First-principles data

| Crystal | Space group | System | Functional | Remark | Result |
|---|---|---|---|---|---|
| an O vacancy near the interface of amorphous Al2O3 on β-Ga2O3(-201) | - | 2.6 Å into the amorphous Al2O3 from interface 2, at a site bonded to 3 Al | HSE06 | one site in one model; one charge is only metastable; includes a wider rearrangement of the stack; not converged with the cell's size; a lower structure may be missing; this method missed its lab check | (+2/+1) CTL referenced to the VBM of β-Ga2O3 4.40 eV; transition level below conduction band of β-Ga2O3 (+2/+1) -0.21 eV; E(+2/+1) − EV, with EV of amorphous Al2O3 3.69 eV; EC − Et (+2/+1, a-Al2O3) 1.75 eV |
| reaction of adsorbed IrF with adsorbed H to give adsorbed Ir and adsorbed HF on the (211) surface of iridium | - | - | rev-vdW-DF2 | this method missed its lab check; the saddle is only one stage's, and another may be higher; DFT didn't follow the whole path | activation barrier with respect to the separately adsorbed reactants 1.29 eV |
| wurtzite AlN with Sc on 27.1% of the cation sites | - | (0001) film at -1% biaxial strain, one quasi-random Al35Sc13N48 cell, single domain | r2SCAN | not checked against measurements | elastic stiffness C11 337 GPa; elastic stiffness C12 153 GPa; elastic stiffness C13 131 GPa; elastic stiffness C33 271 GPa; elastic stiffness C44 98 GPa |
| N2 on Cu(111) | - | - | optB88-vdW//rev-vdW-DF2 | the same calculation in rev-vdW-DF2 missed its lab check on binding energies | adsorption Gibbs free energy ΔG_ads(T, p) at T = 200 °C and p = 10 Pa, harmonic approximation 0.75 eV; adsorption Gibbs free energy ΔG_ads(T, p) at T = 300 °C and p = 10 Pa, harmonic approximation 0.92 eV; adsorption Gibbs free energy ΔG_ads(T, p) at T = 400 °C and p = 10 Pa, harmonic approximation 1.08 eV |
| gas-phase reaction Ir(EtCp)(cod) → Ir(EtCp) + cod | - | cod: 1,5-cyclooctadiene | a collision-limit estimate on ωB97M-V//PBE0-D3(BJ) | not checked against measurements | log10 of the upper-bound first-order rate constant (s⁻¹) in the high-pressure limit at 200 °C -31.6; log10 of the upper-bound first-order rate constant (s⁻¹) in the high-pressure limit at 300 °C -22.2; log10 of the upper-bound first-order rate constant (s⁻¹) in the high-pressure limit at 400 °C -15.6 |
| gas-phase ligand-exchange reaction TiBr4 + AlH(CH3)2 → TiHBr3 + Al(CH3)2Br | - | - | collision-limit rate theory on PBE0-D3(BJ)//ωB97X-D3(BJ) | not checked against measurements; no saddle was found, and the real rate may be far lower | upper limit to log₁₀ k at 100 °C (high-pressure limit, k in cm³ molecule⁻¹ s⁻¹) -9.7; upper limit to log₁₀ k at 200 °C (high-pressure limit, k in cm³ molecule⁻¹ s⁻¹) -9.6; upper limit to log₁₀ k at 300 °C (high-pressure limit, k in cm³ molecule⁻¹ s⁻¹) -9.5; upper limit to log₁₀ k at 400 °C (high-pressure limit, k in cm³ molecule⁻¹ s⁻¹) -9.5 |
| freestanding ZrO2 membrane with (010) faces and 6 cation layers, derived from the polar oIII polymorph (Pca2_1) | - | bulk P along [001], HF surface density of 1 per 27 Å² on each of the two faces | HSE06 on r2SCAN+rVV10 geometries | this method missed its lab check; sensitive to the arrangement of H; the k-mesh can miss a band edge | IP (bulk VBM, average of both sides) 9.02 eV |
| TiAl3 | I4/mmm | Ge on Ti's site | r2SCAN | - | Ge Bader charge -1.01 e; atomic magnetic moment of germanium 0.0 μB; V_rel 5.2 Å^3; nearest Ge–Al separation 2.73 Å |